Calculated properties

When NiCoSi2 (P21) is calculated with PBEsol, the formation enthalpy is -0.63 eV atom⁻¹.
We ran r2SCAN on GeTa4Mo4Se15 (Cm) and found that its formation enthalpy is -0.73 eV atom⁻¹.
We ran DD-r2SCANH with spin-orbit coupling on BeSn2Si2O7 (P-421m) and found that its DD-r²SCANH Eg(min. direct) − Eg(fundamental) is 0.05 eV.
We ran r2SCAN+U+rVV10 on a Sc2Cu2O5(201) slab (Pna21) (remark: may be polar) and found that its surface energy σ is 1.57 J m-2.